Simulation summary

Within MN15-L, tetragonal TiHg in P4/nmm is found to have a density of states within about 0.2 eV of the Fermi level of 0.521 states/eV per atom, a mean Fermi velocity of 2.881 10⁵ m/s, a spin polarisation near the Fermi level of 72.95 % and a largest spin moment on one atom of 1.540 μB.
Within DFT-HSE06, monoclinic LiScTaCoCu<sub>2</sub>Al<sub>3</sub> in Pm (+1.6% equibiaxial strain in (001)) is found to have a density of states within about 0.2 eV of the Fermi level of 0.465 states/eV per atom, an energy relative to the unstrained cell of 3.444 meV/atom and a mean in-plane stress, positive in tension of 2.228 GPa.
orthorhombic Ag<sub>2</sub>CuInS<sub>4</sub> in Fmm2 was studied in vdW-DF-cx, where its density of states within about 0.4 eV of the Fermi level equals 0.616 states/eV per atom.
RuCoPbO6 in P312 (-2.25% uniaxial strain along [0001]) was studied in DFT-r2SCAN, where its volume equals 11.8 Å³/atom.
Within HSE06+D3, triclinic C<sub>6</sub>H<sub>5</sub>BrN<sub>2</sub> in P-1 (external pressure of 1 GPa) is found to have a volume of 11.6 Å³/atom.
tetragonal TiAg in I4<sub>1</sub>/amd was studied in DFT-PBEsol, where its magnetic moment equals 0.68 μB/atom.
Within PET-OMat-S (machine-learned potential), Lu2ScInN in P4/mmm is found to have an elastic constant C44 of 80.92 GPa, a Poisson's ratio (Hill average) of 0.194, a longitudinal speed of sound in a polycrystal of 4.710 km/s, a transverse speed of sound in a polycrystal of 2.903 km/s and an elastic Debye temperature of 353.1 K.
infinite-layer SrCuO2 in P4/mmm was studied in PET-OMat-S (machine-learned potential), where its elastic constant C44 equals 49.20 GPa, its Poisson's ratio (Hill average) equals 0.255, its longitudinal speed of sound in a polycrystal equals 5.898 km/s, its transverse speed of sound in a polycrystal equals 3.384 km/s and its elastic Debye temperature equals 469.2 K.
Within DFT-PBEsol, SnZn4SeTe4 in I4/mmm is found to have a volume of 23.3 Å³/atom.
cubic TiRu<sub>3</sub> in Pm-3m was studied in r2SCAN+SOC, where its density of states within about 0.2 eV of the Fermi level equals 1.097 states/eV per atom and its mean Fermi velocity equals 4.542 10⁵ m/s.
orthorhombic TiNbMo<sub>14</sub> in Cmmm ([001] axis strained by +3%, remaining dimensions unchanged) was studied in PET-MAD-S 1.6 (machine-learned potential), where its energy relative to the unstrained cell equals 12.69 meV/atom and its uniaxial stress, positive in tension equals 8.508 GPa.
Within DFT (LDA), C10H8Cl2CuI2N2 in P-1 is found to have a magnetic moment of 0.04 μB/atom.
A freestanding sheet of HfZrS<sub>2</sub>Te<sub>2</sub> (in-plane uniaxial ε = +1.5%, ⊥ shortest lattice translation) was studied in DFT-r2SCAN (remark: doubtful: the k-mesh, or the interpolation on it, may be too coarse; without LO-TO splitting), where its highest zone-center phonon equals 300 cm-1.
Within DD-r2SCANH, triclinic C<sub>26</sub>H<sub>17</sub>I<sub>2</sub>NO<sub>4</sub> in P-1 is found to have a theoretical band gap of 5.21 eV.
rhombohedral LaFeO<sub>3</sub> in R-3c (moments alternating up-down-up-down) was studied in DFT (LDA), where its magnetic moment equals 0.00 μB/atom. Experiment gives LaFeO3 (orthorhombic perovskite, Pnma) a saturation moment per atom of 0.0088 μB (single crystal, in a saturating field, weak ferromagnetic moment of canted antiferromagnet).
orthorhombic Mn<sub>5</sub>FeCo<sub>6</sub> in Cmmm was studied in DFT-r2SCAN (remark: doubtful), where its spin polarisation near the Fermi level equals 55.50 %.